* stannic sulfide (Fd-3m, no. 227), holes in the valence band: HSE06 with spin–orbit coupling thermopower at 300 K for a doping level of 1e+18 cm⁻³ 741 μV K⁻¹, thermopower at 300 K for a doping level of 1e+19 cm⁻³ 543 μV K⁻¹, thermopower at 300 K for a doping level of 1e+20 cm⁻³ 346 μV K⁻¹, thermopower at 300 K for a doping level of 1e+21 cm⁻³ 158 μV K⁻¹
* orthorhombic Cd$_{2}$GeAs$_{4}$(001) on a cubic SrMnO$_{3}$(100) substrate: r2SCAN+rVV10 with HSE06 band edges valence-band offset (film minus the substrate) 1.47 eV, conduction-band offset (film minus the substrate) 0.25 eV
* Ag$_{3}$PSe$_{4}$ (Pmn2$_{1}$, no. 31): GW (G₀W₀@r2SCAN) calculated band-gap energy 1.55 eV
* MnV$_{2}$S$_{4}$ (C2/m, no. 12): r2SCAN with spin–orbit coupling MAE per unit volume 0.012 MJ/m³, magnetocrystalline anisotropy (MCA) 0.0029 meV per magnetic atom